DFT results

KLiTlSb (11-20) (space group R3m), film 4.7 angstroms in thickness by PET-OMAD-S (machine-learned potential) -> surface energy 0.34 J/m²
InGaAl3P5 (11-20) (space group R3m), film 7.8 angstroms in thickness by PET-OMat-S (machine-learned potential) -> surface energy 0.74 J/m²
Ba2Pd4AuSn3 (space group C222) by GGA-PBEsol -> lattice constant a 6.571 Å, cell length b 6.577 Å, lattice constant c 10.78 Å
ZnMoF6 (space group C2/m), atomically thin sheet, 2 layers thick by LDA -> work function 6.21 eV
MgYAl4, (100)-cut slab, ~9 Å thick ({11-20} of the parent hexagonal lattice), outermost Mg replaced by Zn by HSEsol (remark: doubtful) -> electronic density of states near the Fermi level (within about 0.2 eV) 0.339 states/eV per atom
BaNb4O6 (space group P4/mmm), Nb-site Ag (Ag_{Nb}) (5-fold site), 1/16 substitution by HSE -> ΔE_sub 4.18 eV
MgNiO2 (space group Pmmm), Fe substituting for Ni, 1 in 8 by r2SCAN+rVV10 -> ΔE_sub 0.07 eV
16H polytype of CdI2 (space group P6_3mc), atomically thin sheet, 3 layers thick by rev-vdW-DF2 -> ionization potential (IP) 6.49 eV
stishovite (SiO2) (space group P4_2/mnm), Si-site Re (Re_{Si}), 1/16 substitution by GGA-PBEsol -> net magnetic moment of the simulation cell (spin only) 1 μB, max. atomic spin moment ms 0.500 μB
BaSrPt (space group F-43m), Pt-site Co (Co_{Pt}), 1/8 substitution by GGA-PBEsol -> ΔE_sub 3.06 eV
Ta2NbWCo8 (space group P3m1), neutral C interstitial, 36-atom cell by r²SCAN -> maximum host-atom displacement 0.471 Å
ordered LaGa0.5Al2.5 (space group Amm2) by r²SCAN -> electronic density of states near the Fermi level (within about 0.4 eV) 0.304 states/eV per atom
ScVF6 (space group Fm-3m) by GGA-PBEsol -> electronic density of states near the Fermi level (within about 0.4 eV) 0.490 states/eV per atom, spin polarisation in the vicinity of the Fermi level 100 %, max. atomic spin moment ms 1.587 μB
ZrPtSi (10-10) (space group P6_3mc), film 7.3 angstroms in thickness by HSE12s -> work function 4.91 eV
CrIr5 (space group P4/mmm), (110) surface, 3.8 Å film by r²SCAN (remark: doubtful: the cells may be in different spin or electronic states, so their differences needn't come from the stated change) -> surface energy 3.21 J/m²
CaLaPt4Sn2 (space group P-6m2), neutral Ca-on-La antisite, 32-atom cell, from the pure elements by MACE-MPA-0 (machine-learned potential) -> E_form 0.76 eV
MoIr7 (space group Fm-3m) by HSE -> electronic density of states near the Fermi level (within about 0.4 eV) 0.562 states/eV per atom
Ba6Ru2N6O (space group R-3) by EV93 -> total magnetic moment per atom 0.13 Bohr magnetons per atom
ordered ZrSe0.5S0.5 (space group Pc) by r2SCAN+SOC -> ΔEf -1.68 eV atom⁻¹
MgCo4Ga3 (space group R-3m), Ga-site Si (Si_{Ga}) (8-fold site), 1/12 substitution by r²SCAN -> lattice constant a 4.045 Å, lattice constant c 19.81 Å, mean dopant–neighbour distance over the 8 closest atoms 2.381 Å, volumetric strain based on volume per atom -0.698 %
VBr2I (space group Cmcm), Cl substituting for Br, 1 in 16 by r2SCAN+D3(BJ) -> mean dopant–neighbour distance over the 2 closest atoms 2.380 Å
Mg3Bi2, (0001)-cut slab, around 14 angstroms thick, outermost bismuth swapped out for antimony by r²SCAN -> electron affinity χ 4.83 eV
MgLu2TiO6 (11-20) (space group R-3), film 8.1 angstroms in thickness by HSE -> ionization potential (IP) 7.09 eV
Tl2Pb2Se3 (space group P-1), Pb-site Bi (Bi_{Pb}), 1/8 substitution by GGA-PBEsol -> ΔE_sub 0.66 eV